First-principles data

formula	space group	case	method	remark	result
a-In–Ga–Zn–O with cation ratio In:Ga:Zn = 2:1:3	-	In atom (bonded to 5 O; 2.86 Å from the defect) at interstitial H (charge -1; as H on metal; nearest metals Ga at 1.6 Å, In at 2.1 Å, In at 2.9 Å, Zn at 3.4 Å and Ga at 3.7 Å)	HSE06 on r²SCAN geometries	such values missed their lab check, which had only other elements; a learned potential made the glass; usually not the lowest form at this charge; includes a lasting rearrangement of the glass; the sign means little, as η is near 1	¹¹⁵In quadrupolar coupling constant C_Q -265 MHz
oxygen interstitial (O_i) in low-density amorphous InGaZnO4, density 5.24 g/cc	-	where the defect of charge 0 is a peroxide species, first O coordinated to Ga at 1.89 Å and Zn at 2.11 Å, second to Ga at 1.93 Å and Zn at 2.18 Å, E_F at the bottom of the conduction band, with respect to 1/2 O2	DD-PBE0	a learned potential made the glass; not checked against measurements, and a related check on crystals missed; one site in one model; includes a lasting rearrangement of the glass	formation energy in charge state -2 -2.54 eV
a-In–Ga–Zn–O with cation ratio In:Ga:Zn = 2:3:1	-	O atom (bonded to 1 In and 2 Ga; to 1 In and 3 Ga without the defect; 2.90 Å from the defect) at an O vacancy (charge +2; the missing O was bonded to 2 In and 1 Ga; nearest metals In at 2.1 Å, In at 2.4 Å, Ga at 2.8 Å, Ga at 3.1 Å and Zn at 3.3 Å)	r2SCAN	not checked against measurements; a learned potential made the glass; includes a lasting rearrangement of the glass; without the cell's charged background, about 0.2 eV higher per unit of positive charge; with the core hole its sign may differ	initial-state O 1s core-level binding energy shift relative to the O average in the defect-free film 0.17 eV; initial-state ΔBE(O 1s) vs. the same atom without the defect -0.13 eV
alpha-alumina	-	Ni(Al) center, charge -1, spin 1, about C3 symmetry, nucleus: Al with 6 O at 1.89 to 1.94 Å, 2.62 Å from the atom with the most spin	DD-PBE0 on HSE06 geometries	the isotropic part lacks core polarization	²⁷Al isotropic hyperfine coupling constant -1.39 MHz; ²⁷Al dipolar hyperfine coupling b (A_∥ = a_iso + 2b) 1.00 MHz
amorphous In-Ga-Zn oxide (In:Ga:Zn = 3:1:1)	-	O atom (bonded to 1 In and 2 Zn; to 2 In and 2 Zn without the defect; 2.84 Å from the defect) at an O vacancy with one H 3.9 Å away (charge +1; as H on metal; the missing O was bonded to 1 In and 3 Zn; the metals nearest to the vacant site are Zn at 2.0 Å, Zn at 2.1 Å, Zn at 2.4 Å, In at 2.5 Å and In at 3.0 Å)	r2SCAN	such values missed their lab check; a learned potential made the glass; the sign means little, as η is near 1	¹⁷O QCC (C_Q) -2.80 MHz; quadrupole asymmetry parameter η 0.94
Rh2Si	Pnma, No. 62	Co2Si-type cell with c > a > b, [010] shear loading on (101), otherwise stress-free	r2SCAN	-	d(Rh–Si) of the most stretched bond at shear strain γ = 0% 2.480 Å; d(Rh–Si) of the most stretched bond at shear strain γ = 1.4% 2.499 Å; d(Rh–Si) of the most stretched bond at shear strain γ = 3.5% 2.532 Å; d(Rh–Si) of the most stretched bond at shear strain γ = 7% 2.602 Å; d(Rh–Si) of the most stretched bond at shear strain γ = 10.5% 2.709 Å; d(Rh–Si) of the most stretched bond at shear strain γ = 12.2% 2.799 Å
SiO2(101) (α-cristobalite, 4.9 single silanols/nm²)	-	band of the Si-O stretch of OH bonded to Si (mixed with the bend of OH bonded to Si; motion of the slab's own bonds; one mode per cell) at the reacting site before the step Hf-O-H* + Hf(NMe2)4 → Hf-O-Hf(NMe2)3* + HNMe2 (earlier: HfCl4 binds at O-H and loses Cl as HCl, then H2O replaces the grafted group's Cl with OH, releasing HCl (three times)), supercell cross-section 1.6 nm²	PBEsol	such values missed their lab check in r2SCAN+rVV10	harmonic frequency 940 cm^-1
wurtzite cadmium selenide	P63mc, No. 186	Fe(i) center	HSE06	a lower state may be missing; this method missed its lab check on levels	no-phonon line energy for hole trapping by the defect in charge state +1 1.20 eV; relaxation energy for hole capture in charge state +1 0.45 eV; average phonon energy ⟨ħω⟩ for hole trapping at a defect of charge +1 18 meV; Huang–Rhys factor S (lower bound, hole capture, q = +1) 24.9; classical energy barrier for hole capture by multiphonon emission at charge +1 0.31 eV; peak photon energy emitted if hole capture by the +1 charge state is radiative 0.75 eV
a-In–Ga–Zn–O with cation ratio In:Ga:Zn = 10:1:1	-	O atom (bonded to 3 In and 1 Zn; 3.46 Å from the defect) at an O vacancy (charge 0; the missing O was bonded to 4 In; nearest metals In at 1.8 Å, In at 2.0 Å, In at 2.4 Å, In at 2.7 Å and In at 3.9 Å)	r2SCAN	not checked against measurements; a learned potential made the glass; with the core hole its sign may differ	initial-state O 1s core-level binding energy shift relative to the O average in the defect-free film 0.64 eV; initial-state ΔBE(O 1s) vs. the same atom without the defect 0.12 eV
antimony-doped zinc blende AlN, 4.17 at.% on the cation sublattice	-	zero stress, one Al46Sb2N48 special quasirandom structure (SQS)	PBEsol	not checked against measurements	energy above the wurtzite phase 47.6 meV per formula unit
reactant complex of the gas-phase oxidative addition Rh(EtCp) + HBr → RhH(EtCp)Br	-	triplet multiplicity	r²SCAN-D4//ωB97X-D3(BJ)	not checked against measurements	ΔH_298 with respect to the isolated reactants -77.4 kJ mol⁻¹
amorphous indium gallium oxide with an atomic In:Ga ratio of 1:2	-	O atom (neighbours Ga at 1.84 Å (which has 5 O), Ga at 1.85 Å (4 O), In at 2.15 Å (6 O)), defect-free quenched configuration #7	LAK ΔSCF on r²SCAN geometries	not checked against measurements; a learned potential made the glass	O 1s binding energy relative to the average for oxygen in the defect-free film -0.06 eV
the reaction Ni(dmap)2* → Ni(CH3N(CH3)CH2C(CH3)O)(dmap)* + H* on Al/Ni-terminated NiAl(110) precovered with 7.3 CH3 per nm²	-	1.64 nm² cell, dmap: 1-dimethylamino-2-propoxide	RPBE//rev-vdW-DF2	the reactant is unbound in this method, so this means little	activation energy from the adsorbed reactant 2.10 eV
Ga7AlAs8	F-43m, No. 216	Er(Ga) center, ordered alloy, 24g Wyckoff site, 4-fold As coordination, average bond length 2.46 Å	HSE06	-	only thermodynamically stable charge state 0.00 e
CdF2(111)	-	reaction CdCl* + F* + SiCl4(g) → CdCl2* + SiFCl3(g) at a top Cd atom (originally bonded to 7 F), 1.50 nm² cell	r²SCAN+rVV10	not checked against measurements	ΔE of ligand uptake -1.26 eV
perovskite KNbO3	-	(110) film at +2% biaxial strain, space group P1, pseudocubic axes a ≤ b	PBEsol	the same calculation in r2SCAN+rVV10 missed its lab check; functionals give different space groups; the cell is polar, so this may be a frozen ferroelectric's response; one mode may be slightly unstable; r2SCAN+rVV10 missed a lab check of how strain shifts anatase's soft mode	soft-mode frequency ω_s in the a direction 209 cm^-1; frequency of the soft mode polarized along b 229 cm^-1; soft-mode frequency ω_s in the c direction 290 cm^-1; fraction of the a-axis ionic permittivity due to the soft mode 0.86; proportion of the ionic dielectric response along b arising from the soft phonon 0.72; soft-mode fraction of the ionic dielectric constant along c 0.56
amorphous gallium zinc oxide with an atomic Ga:Zn ratio of 5:1	-	Ga atom (with a share of the trapped electrons; neighbours O at 1.90, 1.90 and 2.05 Å; nearest metal Ga at 2.55 Å; 1.69 Å from the defect) at an O vacancy (charge 0; the missing O was bonded to 3 Ga; nearest metals Ga at 1.5 Å, Ga at 1.7 Å, Ga at 2.9 Å, Ga at 3.0 Å and Zn at 3.5 Å)	r2SCAN	a learned potential made the glass	change in s-orbital occupation in the atomic sphere relative to the same atom in the defect-free structure 0.10
interstitial H near the interface of Al2SiO5 on GaN(0001)	-	2.8 Å into the amorphous Al2SiO5 from interface 2, the N face, (000-1), of GaN against Al2SiO5, bonded to 1 O at charge +1, bonded to 1 Al at charge -1	TASK	one site in one model; a metastable level in HSE06; not converged with the cell's size; the same calculation in HSE06 missed its lab check	ε(0/-1) − E_VBM, GaN 1.36 eV
Si dangling bond backed by three C near the nitrided SiO2/4H-SiC interface on the polar faces	-	0.7 Å into the 4H-SiC from interface 1, the Si face, (0001), of 4H-SiC against nitrided SiO2, total charge 0, reaction: Si• + NH3 → Si-NH2 + H	HSE06 + transition-state theory with a kT/h prefactor	one path at one site in one model; the bonds that change differ from those named; not checked against measurements	log10 of the ZPE-corrected reverse rate constant in s⁻¹ at 125 °C 8.9; log10 of the ZPE-corrected reverse rate constant in s⁻¹ at 400 °C 10.8
MgO	Fm-3m	Fe on Mg's site, charge +2, spin 2, about D4h symmetry, nucleus: Mg with 6 O at 2.06 to 2.16 Å, 4.25 Å from the atom with the most spin, mean of 2 alike	HSE06	the isotropic part lacks core polarization	²⁵Mg A-tensor eigenvalue closest to zero -0.26 MHz; ²⁵Mg HFC principal component A_ii (middle in magnitude) -0.26 MHz; largest-magnitude ²⁵Mg A-tensor eigenvalue -0.65 MHz
gallium vacancy near the interface of Si3N4 with the two polar faces of Al0.25Ga0.75N	-	3.9 Å inside Al0.25Ga0.75N from its N-polar (000-1) interface with Si3N4 (interface 2), bonded to 4 N	HSE06	one site in one model; the defect moves or rebonds away from this site; this method missed its lab check	14N isotropic hyperfine interaction at the main spin-bearing atom, charge state +2 51.8 MHz
Rh(acac)(CO)2 on the Rh(111) surface with a preadsorbed Al coverage of 11.4 nm⁻²	-	1.57 nm² cell, acac: acetylacetonate	RPBE//rev-vdW-DF2	the same calculation in rev-vdW-DF2 missed its lab check on clean surfaces; the surface itself rearranges; a bond is so stretched that an adsorbate may be little more than its pieces; it may split as it lands; the layer has a lower arrangement that the search missed; the search may have missed a lower arrangement of the layer; it binds differently on the clean surface	ΔE_ads relative to the clean surface (positive = weaker adsorption) -1.66 eV
gas-phase dissociative electron attachment e⁻ + Ru(MeCp)H → Ru(MeCp)⁻ + H	-	-	CCSD(T)//ωB97X-D3(BJ)	not checked against measurements; some of this molecule's thresholds have a large triples correction; a ground state's spin is unsure	thermochemical threshold E_th(0 K) 2.70 eV
carbon (C)	Fd-3m, No. 227	Au(C) center, charge +1, spin 1, about C3v symmetry, nucleus: C with 4 C at 1.51 to 1.56 Å and 1 Au at 2.52 Å, 2.52 Å from the atom with the most spin, mean of 3 alike	PBEsol on HSE06 geometries	-	¹³C Fermi contact term a -4.84 MHz; ¹³C anisotropic hyperfine parameter b (A∥ = a + 2b) 0.53 MHz; Voronoi spin population of the atom 0.002 electrons